Calculated properties

r²SCAN+rVV10 run on (101)-oriented alpha-cristobalite SiO2 with a silanol number of 4.9 OH/nm2 (all single silanols), reaction O-NbF4* + H2O → O-NbF3(OH)* + HF (co-reactant's ligand exchange; following O-H* + NbF5 → O-NbF4* + HF; the grafted Nb is bonded to one O and one OH of the surface), 1.63 nm² cell finished: zero-point correction to the activation barrier (from the adsorbed state) = -0.04 eV, zero-point correction to the transition-state energy (relative to the separated reactants) = 0.04 eV, zero-point correction to the adsorption energy before reaction = 0.08 eV, zero-point correction to the reaction energy (from the separated reactants to the separated products) = -0.02 eV